PBE+U gives Rb₂Mn₂O₃F₂ [C2/m, No. 12] a lattice parameter a of 12.12 angstrom, a lattice parameter b of 8.765 angstrom, a unit cell dimension c of 6.754 angstrom and a β (conventional cell) of 91.40 degrees.